Computed values

polar orthorhombic zirconium oxide, Asᵢ defect; DD-RSH-CAM (remark: the guest may have taken a host atom's site; this charge state isn't settled); d_min(As–Zr), q = -5 2.49 Å